First-principles data

| Compound | Space group | System | Theory | Remark | Result |
|---|---|---|---|---|---|
| β-Si3N4(0001) with surface group densities of 6.0 nm⁻² (OH) and 6.0 nm⁻² (NH) | - | reaction O-H* + Ru(EtCp)(NC4H4) → O-Ru(EtCp)* + pyrrole (Ru(EtCp)(NC4H4) = (ethylcyclopentadienyl)(pyrrolyl)ruthenium), 1.50 nm² cell | r2SCAN+rVV10 | the slab has a lower form | Bader charge on the reacting O atom in the transition state -1.57 e; Bader charge on the reacting H atom in the transition state 0.49 e; Bader charge on the reacting Ru atom in the transition state 0.75 e; Bader charge on the reacting N atom in the transition state -1.23 e |
| (O2)_i in a-InZnO (In:Zn = 1:5) | - | mean over sites beside voids | HSE06 hybrid DFT | a learned potential made the glass; not checked against measurements, and a related check on crystals missed; the sites that gave a value needn't be typical | (0/2−) CTL below the CBM 0.74 eV; (0/−) CTL below the CBM 1.07 eV |
| wz-AlN:Mg,Zr with 16.7% Mg and 16.7% Zr as percentages of all cation sites | - | (0001) film at 0% biaxial strain, one quasi-random Al32Mg8Zr8N48 cell | r2SCAN+rVV10 | not checked against measurements | static dielectric constant perpendicular to c at fixed strain 9.45; ε33^S (static) 12.79 |
| wurtzite AlN with La on 33.3% of the cation sites | - | (0001) film at -2% biaxial strain, one quasi-random Al32La16N48 cell, uniform polarization reversal through the layered hexagonal structure | DFT-LDA | not checked against measurements; the saddle didn't fully converge | ferroelectric switching energy barrier 335.9 meV per formula unit |
| 5-layer stack of WSe2 in AbA BcB CaC AcA CaC stacking | - | sites lettered from the bottom, anions in capitals | r2SCAN+rVV10 | not checked against measurements | ⟨φ⟩_2 − ⟨φ⟩_1 (layer averages of the electrostatic potential at the atoms, numbered from the lowest layer) -40.0 mV; Δne transferred upwards from layer 1 to layer 2 1.34 ×10¹² cm⁻²; ⟨φ⟩_3 − ⟨φ⟩_2 (layer averages of the electrostatic potential at the atoms, numbered from the lowest layer) -47.9 mV; Δne transferred upwards from layer 2 to layer 3 1.44 ×10¹² cm⁻²; ⟨φ⟩_4 − ⟨φ⟩_3 (layer averages of the electrostatic potential at the atoms, numbered from the lowest layer) -0.9 mV; Δne transferred upwards from layer 3 to layer 4 -0.02 ×10¹² cm⁻² |
| CpIr(CO)2/SiH3Cl thermal ALD process for IrSi on Si-terminated IrSi(011) (b < a < c) | - | doses: 10 Pa for 2 s then 100 Pa for 10 s, with 5 s purges | a mean-field microkinetic model on optB88-vdW//rev-vdW-DF2 (worse than guessing on published processes) | this model missed its lab check; growth from the precursor alone may be false; the precursor already loosens a ligand as it lands; the model has no sink for the precursor's carbon, so any that stays limits growth; some by-products' volatility is assumed; no growth of IrSi, with solid SiC favoured; that may be false, as this functional puts deposition too far uphill | net Ir GPC at 200 °C 0.010 atoms/nm²; net Si GPC at 200 °C 0.017 atoms/nm² |
| carbon–neon neutral-atom pair in isolation | - | lowest electronic state found, classical scattering by the repulsive part of the potential, by centre-of-mass energy | scalar-relativistic Hartree-Fock | not checked against measurements | momentum-transfer cross section at 100 eV 1.35 Å²; momentum-transfer cross section at 300 eV 0.720 Å²; momentum-transfer cross section at 1000 eV 0.288 Å²; momentum-transfer cross section at 3000 eV 0.0954 Å² |
| amorphous InGaZnO_x (In/Ga/Zn molar ratio 5/1/3) | - | In atom (bonded to 6 O; 3.59 Å from the defect) at an O vacancy holding one H (charge -1; as H on metal; the missing O was bonded to 1 Ga and 2 Zn; nearest metals In at 1.6 Å, In at 1.8 Å, Zn at 1.9 Å, Zn at 3.5 Å and In at 3.6 Å) | HSE06 on r2SCAN geometries | such values missed their lab check, which had only other elements; a learned potential made the glass; it may ionize in a larger cell; metals trap two of the electrons, and in HSE06 such forms are almost never as stable as charge +1 | ¹¹⁵In NQCC (C_Q) -237 MHz |
| surface reaction NH2NH_ads → NH2N_ads + H_ads on single-crystal Ir(111) | - | - | rev-vdW-DF2 | not checked against measurements | reaction energy with each species adsorbed separately 0.21 eV |
| Al | Fm-3m | F migration by the interstitial mechanism, path: the lowest for long-range travel | DFT (PBEsol) | this method missed its lab check | migration energy Em at ΔV/V0 = -1.5% (hydrostatic) 0.514 eV; migration energy Em at ΔV/V0 = +1.5% (hydrostatic) 0.458 eV; migration energy at -2% biaxial strain in the (111) plane for the most favorable orientation 0.473 eV; migration energy at +2% biaxial strain in the (111) plane for the most favorable orientation 0.434 eV; activation energy for migration in the most favorable orientation, uniaxially stressed along [100] to -1% strain 0.488 eV; activation energy for migration in the most favorable orientation, uniaxially stressed along [100] to +1% strain 0.473 eV |
| NH2 adsorbed on bare bixbyite Y2O3(111) | - | coverage 0.52 per nm², intact | r2SCAN+rVV10 | - | total Bader charge summed over the adsorbate atoms, net of nuclear charge -0.74 e; vacuum level shift upon adsorption -0.03 eV; magnitude of the net Hirshfeld spin moment on the adsorbate 0.03 Bohr magnetons |
| amorphous InGaZnO4 | - | Zn atom (bonded to 4 O; 3.74 Å from the defect) at an O vacancy holding one H (charge +1; as H on metal; the missing O was bonded to 1 Ga and 2 Zn; nearest metals Zn at 1.9 Å, Zn at 2.1 Å, Ga at 2.1 Å, Zn at 2.8 Å and In at 3.3 Å) | HSE06 on r2SCAN geometries | such values missed their lab check; a learned potential made the glass; includes a lasting rearrangement of the glass | nuclear quadrupole coupling constant C_Q of ⁶⁷Zn -21.0 MHz |
| F-covered monoclinic HfO2(-111), 18.3 F atoms/nm² | - | ligand transfer F* + TiCl4 → Cl* + TiFCl3, which hands Cl to a top Hf atom (originally bonded to 5 F and 3 O), 1.31 nm² cell | rev-vdW-DF2//r2SCAN+rVV10 | r2SCAN+rVV10 missed its lab check on barriers; a higher saddle may lie on the way; the saddle may be that of another motion; the starting site has a lower form; the surface is metastable, as it has a lower form | energy barrier from the adsorbed state 0.36 eV; transition-state energy vs. reactants at infinite separation 0.06 eV; reverse activation barrier relative to the adsorbed products 0.08 eV |
| amorphous Al2O3 with 7.2 OH per 100 Å² of surface | - | reaction benzotriazole → C6H4N3* + H* (by N-H scission), 1.11 nm² cell | HSE06-D3(BJ)//r2SCAN+rVV10 | r2SCAN+rVV10 missed its lab check on barriers; a higher saddle may lie on the way; one patch of a glass that a learned potential made; other bonds change too; the slab has a lower form | ETS − E(separated reactants) -1.02 eV |
| Si(OH)3–OSi(OH)F2 + H2O (aqueous Si–O cleavage, SiO2 cluster model) | - | 3 further explicit waters, in pure water, associative path | LC-ωPBE-D3(BJ)/SMD//B3LYP-D4 | this method missed its lab check | ΔG(separated reactants → reactant complex) at 25 °C -0.1 kJ/mol; Gibbs energy of the addition intermediate at 25 °C measured from the isolated reactants 67.7 kJ/mol; ΔG of the product complex vs. separated reactants (25 °C) 12.5 kJ/mol |
| cubic Rh | Fm-3m | (111) cleavage with Al replacing Rh atoms at the fracture plane, 4.0 Al per nm² or 1 per 4 primitive cells of the plane, neutral cell, cut between atomic planes 2.19 Å apart | RPBE on rescaled r2SCAN geometries | not checked against measurements | Griffith work of fracture after relaxation (both fracture surfaces together) 3.64 J/m2 |